DFT results

1. a-InGaZnO4 model prepared by cooling at 3 K/ps, O atom (bonded to 2 Ga and 1 Zn at 1.83 to 1.97 Å), defect-free, quenched sample 3: r²SCAN (remark: such values missed their lab check; a learned potential made the glass) ¹⁷O quadrupolar coupling constant C_Q 5.91 MHz, electric field gradient asymmetry parameter 0.33